Formula & Case & Method & Remark & Outward kinetic energy left to the HF once it has escaped (estimated after a recoil of 1.511 eV) [eV] \\
\hline
β-Si3N4(0001) with 6.0 NH2 and 6.0 NH per nm², then modified (added HF: 1.3 per nm²) & recoil ejection of HF from the surface, kick along the outward normal to the group HF as a whole, which has no covalent bonds to the surface and whose F lies 0.94 Å below the highest atom, 1.50 nm² cell at 0 K & r2SCAN molecular dynamics & not checked against measurements; may be off, as the trajectory didn't conserve energy well & 0.15 \\